Calculated properties

According to hybrid DFT (HSE06), PdAs2 (C2/c) has a calculated VBM–CBM gap of 0.79 eV.

According to M06-SX, CuZnBi (F-43m) has a calculated VBM–CBM gap of 0.00 eV.